Calculated properties

## diamond cubic Si in Fd-3m, Zn on Si's site next to interstitial F, net spin 2 μB at charge +1 and 1 μB at charge 0
HISS results
remark: the spin is unsure; from an extrapolated curve; such values missed their lab check
structural relaxation energy of the q = +1 state from the atomic positions of the q = 0 state: 0.20 eV
Huang–Rhys factor on the q = +1 potential energy surface, starting from the q = 0 structure: 14

## 4H-silicon carbide, hydrogen-silicon pair (H<sub>i</sub>–Si<sub>C</sub>), at the h site of C, total magnetic moment 0 μ_B for q = +1 and 1 μ_B for q = 0, metastable configuration for q = +1
HISS results
remark: one charge is never the lowest (negative U); from an extrapolated curve; such values missed their lab check
structural relaxation energy of the q = 0 state from the atomic positions of the q = +1 state: 1.71 eV

## baddeleyite (zirconia), titanium-on-zirconium substitution, total spin moment of 0 μB in the 0 charge state and 1 μB in the -1 charge state
HSE results
remark: such values missed their lab check
structural relaxation energy of the q = 0 state from the atomic positions of the q = -1 state: 1.01 eV
Huang–Rhys factor on the q = 0 potential energy surface, starting from the q = -1 structure: 17
effective harmonic phonon energy of the q = 0 potential energy curve in the 0/-1 configuration coordinate diagram: 54 meV
structural relaxation energy of the q = -1 state from the atomic positions of the q = 0 state: 1.06 eV
Huang–Rhys factor on the q = -1 potential energy surface, starting from the q = 0 structure: 19
effective harmonic phonon energy of the q = -1 potential energy curve in the 0/-1 configuration coordinate diagram: 51 meV

## monoclinic hafnium oxide in No. 14, vacancy-yttrium pair (V<sub>O</sub>–Y<sub>Hf</sub>), 3-coordinate O site, mean O–Hf bond length 2.08 Å, spin-only moments 0 μB (charge -1) and 1 μB (charge -2)
DD-r2SCAN results
remark: the pair isn't bound at some charges; such values missed their lab check
structural relaxation energy of the q = -1 state from the atomic positions of the q = -2 state: 0.87 eV
Huang–Rhys factor on the q = -1 potential energy surface, starting from the q = -2 structure: 21
effective harmonic phonon energy of the q = -1 potential energy curve in the -1/-2 configuration coordinate diagram: 33 meV
effective harmonic phonon energy of the q = -2 potential energy curve in the -1/-2 configuration coordinate diagram: 32 meV

## beta-gallium oxide, rhenium-on-gallium substitution, at the Ga site with 6 O neighbors (average distance 2.00 Å), spin moment 0 μB in the +4 charge state and 1 μB in the +3 charge state, with the +4 charge state in a metastable structure
r²SCAN results
remark: one charge would lose its carrier to a band; such values missed their lab check
structural relaxation energy of the q = +4 state from the atomic positions of the q = +3 state: 0.86 eV
Huang–Rhys factor on the q = +4 potential energy surface, starting from the q = +3 structure: 20
effective harmonic phonon energy of the q = +4 potential energy curve in the +4/+3 configuration coordinate diagram: 34 meV
structural relaxation energy of the q = +3 state from the atomic positions of the q = +4 state: 0.95 eV
Huang–Rhys factor on the q = +3 potential energy surface, starting from the q = +4 structure: 22
effective harmonic phonon energy of the q = +3 potential energy curve in the +4/+3 configuration coordinate diagram: 36 meV

## IGZO (InGaZnO<sub>4</sub>) in No. 10, vacancy-zinc pair (V<sub>Ga</sub>–Zn<sub>Ga</sub>), cation-ordered cell, M = 4 μB at charge +2, M = 3 μB at charge +1
HSE results
remark: the same atoms are lower as another defect; from an extrapolated curve; such values missed their lab check
structural relaxation energy of the q = +2 state from the atomic positions of the q = +1 state: 0.64 eV
Huang–Rhys factor on the q = +2 potential energy surface, starting from the q = +1 structure: 20

## α-quartz silica, vacancy-germanium pair (V<sub>O</sub>–Ge<sub>Si</sub>), total magnetization (μB): 1 for q = +1, 0 for q = 0, metastable minimum for q = 0
DD-r2SCAN results
remark: one charge is never the lowest (negative U); such values missed their lab check
structural relaxation energy of the q = +1 state from the atomic positions of the q = 0 state: 1.53 eV
Huang–Rhys factor on the q = +1 potential energy surface, starting from the q = 0 structure: 44
effective harmonic phonon energy of the q = +1 potential energy curve in the +1/0 configuration coordinate diagram: 29 meV
structural relaxation energy of the q = 0 state from the atomic positions of the q = +1 state: 1.64 eV
Huang–Rhys factor on the q = 0 potential energy surface, starting from the q = +1 structure: 44
effective harmonic phonon energy of the q = 0 potential energy curve in the +1/0 configuration coordinate diagram: 32 meV

## wurtzite aluminum nitride in No. 186, vacancy-hafnium pair (V<sub>N</sub>–Hf<sub>Al</sub>), total spin moment of 1 μB in the +1 charge state and 2 μB in the 0 charge state
HSE results
remark: such values missed their lab check
structural relaxation energy of the q = +1 state from the atomic positions of the q = 0 state: 0.73 eV
Huang–Rhys factor on the q = +1 potential energy surface, starting from the q = 0 structure: 14
effective harmonic phonon energy of the q = +1 potential energy curve in the +1/0 configuration coordinate diagram: 45 meV
structural relaxation energy of the q = 0 state from the atomic positions of the q = +1 state: 0.73 eV
Huang–Rhys factor on the q = 0 potential energy surface, starting from the q = +1 structure: 13
effective harmonic phonon energy of the q = 0 potential energy curve in the +1/0 configuration coordinate diagram: 45 meV

## alpha-Al2O3 in R-3c, Ni on Al's site, net spin 2 μB at charge -1 and 1 μB at charge -2
r²SCAN results
remark: from an extrapolated curve; such values missed their lab check
structural relaxation energy of the q = -2 state from the atomic positions of the q = -1 state: 1.32 eV
Huang–Rhys factor on the q = -2 potential energy surface, starting from the q = -1 structure: 31

## zincblende gallium arsenide, vacancy-zinc pair (V<sub>As</sub>–Zn<sub>Ga</sub>), total magnetization (μB): 1 for q = +1, 0 for q = 0, metastable minimum for q = 0
HISS results
remark: one charge is never the lowest (negative U); such values missed their lab check
structural relaxation energy of the q = 0 state from the atomic positions of the q = +1 state: 0.70 eV